Calculated properties

Calculations on an ordered monolayer of the thiol C12H26S (R-SH → RS* + H*, R = dodecyl, H* on a surface anion) on pristine (001) facet of monoclinic-phase HfO$_{2}$ (2.53 molecules/nm², 2 per cell) with r2SCAN+rVV10 on rev-vdW-DF2 geometries (remark: this kind of calculation missed its lab check; such changes were mostly too negative; includes a rearrangement of the surface) yield a change in work function on coating (the step in the vacuum level, with no band bending) of -0.73 eV.
Calculations on an ordered monolayer of the amine C6H7N (R-NH2 → RNH2*, R = phenyl) on bare Mo(110) (3.58 molecules per nm², 1 per cell) with BEEF-vdW on rev-vdW-DF2 geometries (remark: this kind of calculation missed its lab check; such changes were mostly too negative) yield a change in work function on coating of -1.59 eV.
Calculations on an ordered monolayer of the phosphonic acid C12H27O3P (R-PO(OH)2 → RPO3* + H2, R = dodecyl) on bare Au(111) (3.92 molecules per nm², 2 per cell) with r2SCAN+rVV10 on rev-vdW-DF2 geometries (remark: this kind of calculation missed its lab check; such changes were mostly too negative; without the herringbone reconstruction) yield a change in work function on coating of 0.29 eV.
Calculations on an ordered monolayer of the phosphonic acid C6H6F9O3P (R-PO(OH)2 → RPO3H* + ½ H2, R = 1H,1H,2H,2H-perfluorohexyl) on unmodified copper (111) (2.6 molecules/nm², 1 per cell) with r2SCAN+rVV10 on rev-vdW-DF2 geometries (remark: this kind of calculation missed its lab check; such changes were mostly too negative) yield a change in work function on coating of -0.78 eV.
With optB88-vdW on rev-vdW-DF2 geometries, we obtain for an ordered monolayer of the phosphonic acid C11H25O3P (R-PO(OH)2 → RPO3H* + ½ H2, R = undecyl) on bare Ru(0001) (4.54 molecules per nm², 2 per cell) (remark: this kind of calculation missed its lab check; such changes were mostly too negative; noisy by about 0.05 eV) a change in work function on coating of -2.57 eV.
Calculations on an ordered monolayer of the thiol C11H24S (R-SH → RS* + ½ H2, R = undecyl) on unmodified cobalt (0001) (4.76 molecules/nm², 1 per cell) with optB88-vdW on rev-vdW-DF2 geometries (remark: this kind of calculation missed its lab check; such changes were mostly too negative; noisy by about 0.05 eV) yield a change in work function on coating of -1.78 eV.
Calculations on an ordered monolayer of the alkyne C12H5F17 (R-C≡CH → RCC* + ½ H2, R = 1H,1H,2H,2H-perfluorodecyl) on unmodified tungsten (110) (2.83 molecules/nm², 1 per cell) with rev-vdW-DF2 (remark: this kind of calculation missed its lab check; such changes were mostly too negative) yield a change in work function on coating of 0.34 eV.
Calculations on an ordered monolayer of the phosphonic acid C12H27O3P (R-PO(OH)2 → RPO3H* + H*, R = dodecyl, H* on a surface anion) on pristine (-111) facet of monoclinic-phase ZrO$_{2}$ (2.25 molecules/nm², 1 per cell) with BEEF-vdW on rev-vdW-DF2 geometries (remark: this kind of calculation missed its lab check; such changes were mostly too negative; protons moved, so the layer isn't quite the equation's product) yield a change in work function on coating (the step in the vacuum level, with no band bending) of -0.94 eV.
With BEEF-vdW on rev-vdW-DF2 geometries, we obtain for an ordered monolayer of the phosphonic acid C6H7O3P (R-PO(OH)2 → RPO3H* + ½ H2, R = phenyl) on clean (100) facet of TiN (3.2 molecules/nm², 2 per cell) (remark: this kind of calculation missed its lab check; such changes were mostly too negative) a change in work function on coating of -0.14 eV.
With rev-vdW-DF2, we obtain for an ordered monolayer of the carboxylic acid C13H23F3O2 (R-COOH → RCOO* + H*, R = 12,12,12-trifluorododecyl, H* on a surface anion) on bare Cu2O(111) (3.23 molecules per nm², 1 per cell) (remark: this kind of calculation missed its lab check; such changes were mostly too negative; a non-stoichiometric surface may be more stable; protons moved, so the layer isn't quite the equation's product; includes a rearrangement of the surface) a change in work function on coating (the step in the vacuum level, with no band bending) of -0.53 eV.
With r2SCAN+rVV10 on rev-vdW-DF2 geometries, we obtain for an ordered monolayer of the thiol C8H18S (R-SH → RS* + ½ H2, R = octyl) on bare Pt(111) (4.28 molecules per nm², 2 per cell) (remark: this kind of calculation missed its lab check; such changes were mostly too negative) a change in work function on coating of -2.21 eV.
Calculations on an ordered monolayer of the carboxylic acid C12H24O3 (R-COOH → RCOO* + H*, R = 11-hydroxyundecyl, H* on a surface anion) on pristine α-Al$_{2}$O$_{3}$(0001) (2.56 molecules/nm², 1 per cell) with optB88-vdW on rev-vdW-DF2 geometries (remark: this kind of calculation missed its lab check; such changes were mostly too negative) yield a change in work function on coating (the step in the vacuum level, with no band bending) of -1.85 eV.
With optB88-vdW on rev-vdW-DF2 geometries, we obtain for an ordered monolayer of the thiol C12H26S (R-SH → RS* + H*, R = dodecyl, H* on a surface anion) on bare rutile TiO2(110) (2.61 molecules/nm², 1 per cell) (remark: this kind of calculation missed its lab check; sensitive to the slab's thickness; such changes were mostly too negative) a change in work function on coating (the step in the vacuum level, with no band bending) of -0.75 eV.
With optB88-vdW on rev-vdW-DF2 geometries, we obtain for an ordered monolayer of the silanetriol C4H12O3Si (O-H* + R-Si(OH)3 → O-Si(OH)2R* + H2O, R = butyl) on α-cristobalite SiO2(101) with 4.9 single silanols per nm² (2.45 molecules per nm², 1 per cell) (remark: this kind of calculation missed its lab check; such changes were mostly too negative; the silanes aren't cross-linked) a change in work function on coating (the step in the vacuum level, with no band bending) of -0.03 eV.
With optB88-vdW on rev-vdW-DF2 geometries, we obtain for an ordered monolayer of the alkene C14H25F3 (Si-H* + R-CH=CH2 → Si-CH2CH2R*, R = 12,12,12-trifluorododecyl) on (2×1)-reconstructed Si(100) surface with each dimer atom capped by a single H (3.38 molecules/nm², 2 per cell) (remark: this kind of calculation missed its lab check; such changes were mostly too negative) a change in work function on coating (the step in the vacuum level, with no band bending) of 0.51 eV.
Calculations on an ordered monolayer of the phosphonic acid C18H39O3P (R-PO(OH)2 → RPO3H* + H*, R = octadecyl, H* on a surface anion) on pristine (001) facet of monoclinic-phase WO$_{3}$ (3.69 molecules/nm², 2 per cell) with BEEF-vdW on rev-vdW-DF2 geometries (remark: this kind of calculation missed its lab check; such changes were mostly too negative; protons moved, so the layer isn't quite the equation's product) yield a change in work function on coating (the step in the vacuum level, with no band bending) of -2.00 eV.
With rev-vdW-DF2, we obtain for an ordered monolayer of the carboxylic acid C19H38O2 (R-COOH → RCOO* + ½ H2, R = octadecyl) on unmodified iridium (111) (3.93 molecules/nm², 1 per cell) (remark: this kind of calculation missed its lab check; such changes were mostly too negative) a change in work function on coating of -2.08 eV.